* Si at an Ta site in a-Ta50Si20N30, mean over sites: r2SCAN (remark: not checked against measurements; a learned potential made the glass; some hops differ from the host atom's; some hops end in hardly any well; only 2 sites gave a value; sites were chosen for an easy hop of the host's atom) excess activation energy of vacancy-mediated hopping over Ta's own (hop barrier difference less vacancy binding) -1.33 eV
* alpha-quartz SiO2 [P3221], C on O's site next to interstitial Cu, charge +1, spin 1, about C1 symmetry, nucleus: Cu with 1 C at 1.90 Å and 3 O at 2.05 to 2.11 Å, part of the defect, 1.9 Å from the atom with the most spin: r2SCAN on HSE06 geometries (remark: not checked against measurements; the ground state is unsure) C_Q(⁶³Cu) -40.9 MHz
* Ru (0001), bare, (3-aminopropyl)triethoxysilane adsorbed, 1.01 nm² cell: r2SCAN+rVV10 (remark: crowded by its periodic images) minimum interatomic distance between N of the adsorbed molecule and Ru of the substrate surface 2.25 Å, minimum interatomic distance between O of the adsorbed molecule and Ru of the substrate surface 2.33 Å, Bader net charge of the adsorbate -0.05 e
* ZnInGaO4 [R3m], Na on Ga's site, ordered model, charge -2, no free-carrier scattering, 1e20 defects/cm³: r2SCAN + T-matrix and Boltzmann transport (remark: this method missed its lab check on dopants that give free carriers; the defect's scattering is probably a little low; the real, disordered material conducts heat much less well) mode-averaged phonon-defect scattering rate at 0.5 THz with only the interatomic force constants (IFCs) perturbed 0.024 ns⁻¹, mode-averaged phonon-defect scattering rate at 1 THz with only the interatomic force constants (IFCs) perturbed 0.37 ns⁻¹, mode-averaged phonon-defect scattering rate at 1.5 THz with only the interatomic force constants (IFCs) perturbed 1.9 ns⁻¹, mode-averaged phonon-defect scattering rate at 2 THz with only the interatomic force constants (IFCs) perturbed 14 ns⁻¹, mode-averaged phonon-defect scattering rate at 3 THz with only the interatomic force constants (IFCs) perturbed 65 ns⁻¹, mode-averaged phonon-defect scattering rate at 4 THz with only the interatomic force constants (IFCs) perturbed 74 ns⁻¹
* single Cu adatom at an A-type step on Cu(111) with 50% Sn in the edge row, at every other site: transition-state theory on RPBE with r2SCAN+rVV10's prefactor (remark: the same calculation in r2SCAN+rVV10 missed its lab check on barriers; the adatom is metastable, as it's lower once it enters or rearranges the surface; the added element's arrangement is assumed; the prefactor is assumed, and may be tenfold off) Γ_ex per path for step descent at 25 °C 9.6e+08 s⁻¹, Γ_ex per path for step descent at 100 °C 4.4e+09 s⁻¹, Γ_ex per path for step descent at 250 °C 2.5e+10 s⁻¹, Γ_ex per path for step descent at 400 °C 6.7e+10 s⁻¹
* the aqueous cleavage of the Sn-N bond of Sn(OH)3-NHSn(OH)3 (a cluster model of the oxidised surface of a nitride of Sn) by HCl, 3 further explicit waters, etchant at 1 mol/L, its parts already together, a path on which the metal first binds the new group: ωB97M-V/SMD//B3LYP-D4 (remark: this method missed its lab check; the metal has fewer neighbors than in many solids, so may react far more easily than its film; the metal may hold too few waters; ωB97M-V's barriers on metals are below measured ones; forms with a further bridge, which can be much lower, were left out) Gibbs free energy barrier at 25 °C (largest rise from the reactants or any preceding minimum) 51.8 kJ mol⁻¹, base-10 logarithm of the per-bond Eyring rate in s⁻¹ at 25 °C and a pre-associated etchant concentration of 1 mol L⁻¹ 3.7
* polar orthorhombic (Pca21) ZrO2 with Sr on 3.12% of the cation sites and compensating vacancies on 1.56% of the O sites, (111) film at 0% biaxial strain, one quasi-random Zr31SrO63 cell, lowest unconstrained path found for polarization reversal in 32 formula units: r2SCAN+rVV10 (remark: not checked against measurements) transition-state energy for polarization switching, relative to the initial polar state 31.8 meV per formula unit
* initially clean MgO(100) with 8.5 adsorbed HBr molecules per nm², removal of one surface atom as MgBr2(g), 1.41 nm² cell: RPBE//r2SCAN+rVV10 (remark: not checked against measurements; a rebuilt layer, which a real surface needn't reach; an upper bound) removal energy of the most easily removed site found, with surface species providing any ligands 2.90 eV